Calculated properties

| Formula | Space group | Method | Mean net atomic charge of Ti from Bader analysis [e] | Mean net atomic charge of Si from Bader analysis [e] |
|---|---|---|---|---|
| hexagonal Ti$_{3}$Si | #194 | r2SCAN meta-GGA | 0.68 | -2.05 |